{"formula": "InGaZnO4 (amorphous, quench rate = 270 K/ps)", "case": "Ga atom (bonded to 4 O; 3.51 Å from the defect) at interstitial H (charge -1; as a hydroxyl; nearest metals Ga at 2.5 Å, Ga at 2.6 Å, Zn at 2.6 Å, In at 2.7 Å and Ga at 2.8 Å)", "xc": "LAK on r2SCAN geometries", "remark": "such values missed their lab check; a learned potential made the glass; it may ionize in a larger cell; metals trap two of the electrons, and in HSE06 such forms are almost never as stable as charge +1; includes a lasting rearrangement of the glass; the sign means little, as η is near 1", "⁷¹Ga QCC (C_Q) [MHz]": 18.3}